Computed values

DFT (PBEsol) gives Ga<sub>5</sub>P<sub>2</sub>AsSb<sub>2</sub> (I-4m2) ((001) biaxial strain, ε = -3%) (remark: doubtful: the gap is so narrow that the bands may be inverted) an electron effective mass of 0.04 mₑ.
LAK predicts that Ga<sub>4</sub>AlAs<sub>3</sub>Sb<sub>2</sub> (Imm2) (under 2 GPa) (remark: doubtful) has an electron effective mass of 0.10 mₑ.
MS-B86bl predicts that ZnTiF6 (R-3) (remark: doubtful) has an electron effective mass of 4.83 mₑ.
DFT (PBEsol) predicts that GaSeF (P6<sub>3</sub>mc) has an electron effective mass of 0.03 mₑ.
HSE06 hybrid DFT gives TiRuAl<sub>2</sub> (F-43m) ((111) biaxial strain, ε = +1.5%) an electron effective mass of 0.39 mₑ.
DFT (PBEsol) predicts that wolframite-type scandium tantalate (P2/c) (uniaxial strain ∥ [010]: -1.2%) (remark: doubtful) has an electron effective mass of 1.73 mₑ.
rev-vdW-DF2 predicts that C<sub>6</sub>H<sub>4</sub>ClNO (P2<sub>1</sub>) (remark: doubtful) has an electron effective mass of 3.72 mₑ.
EV93 gives Li<sub>2</sub>YScTe<sub>4</sub> (P-1) an electron effective mass of 0.38 mₑ.